Calculated properties

bilayer of PtSSe (Se-Pt-S from the bottom) on PtSSe (S-Pt-Se from the bottom) in AbC AcB stacking, sites labeled bottom to top, uppercase for anions and lowercase for cations / optB86b-vdW (remark: not checked against measurements; sensitive to the choice of valence shells) / interlayer spacing between the facing atomic planes: 2.941 Å
AbC AcB-stacked ZrSSe on PtSe<sub>2</sub>, with ZrSSe ordered Se-Zr-S from the bottom, stacking listed bottom to top, anions in uppercase, layers strained to a common in-plane lattice constant / r²SCAN+rVV10 (remark: not checked against measurements) / interlayer spacing between the facing atomic planes: 3.144 Å / electrostatic potential step (vacuum above minus below): 163.1 mV / interlayer shear mode of rigid layers: 13.4 cm-1 / interlayer breathing mode of rigid layers: 28.5 cm-1 / electron transfer from the lower layer to the upper: -3.11 ×10¹² cm⁻²
a bilayer of BiTeBr (Br-Bi-Te from the bottom) on BiTeBr (Te-Bi-Br from the bottom) in AbC AbC stacking, sites lettered from the bottom, anions in capitals / rev-vdW-DF2 (remark: not checked against measurements; sensitive to the choice of valence shells) / interlayer spacing between the facing atomic planes: 2.928 Å
AbC AcB-stacked PtSSe on HfS<sub>2</sub>, with PtSSe ordered S-Pt-Se from the bottom, stacking listed bottom to top, anions in uppercase, layers strained to a common in-plane lattice constant / rev-vdW-DF2 (remark: not checked against measurements; sensitive to the choice of valence shells) / interlayer spacing between the facing atomic planes: 2.934 Å